{"compound": "Ni2In on AlGaN2(0001)", "method": "r2SCAN with HSE06 band edges", "remark": "this method failed its lab check", "n-type SBH [eV]": 1.72, "p-type SBH [eV]": 2.47}
{"compound": "Ba2Sc2O5–GaN interface", "method": "r2SCAN with hybrid band edges", "remark": "a learned potential made the glass; this method failed a lab check: barrier for electrons", "electron injection barrier [eV]": 1.637}
{"compound": "Zn/β-Ga2O3(-201) interface", "method": "r2SCAN with HSE06 band edges", "remark": "this method failed its lab check", "n-type SBH [eV]": 0.51, "p-type SBH [eV]": 3.68}
{"compound": "Rh(111)/monolayer PbI2", "method": "r2SCAN+rVV10 with HSE06 band edges", "remark": "this method failed a lab check: a barrier's change between two contacts, against spectra", "n-type SBH [eV]": 0.05}